Simulation summary

Compound	System	Theory	Lowest Hirshfeld spin population on one isopropoxo ligand	Highest Hirshfeld spin population on one isopropoxo ligand
gaseous VO(OiPr)3⁺	doublet, cation of: triisopropoxooxovanadium	ωB97X-D3(BJ)	0.00	0.95